According to WC, Bi substituting for Sn (site 2 of 3) in Pb3Sn3SSe5 [P3m1] (1 in 12) (remark: doubtful: it includes the strain energy of another functional's geometry) has a substitutional energy of 0.37 eV.
According to BLYP, a Co-on-In substitution in tetragonal AgInSe2 (1-in-8 replacement) (remark: doubtful: it includes the strain energy of another functional's geometry) has a substitutional energy of 1.87 eV.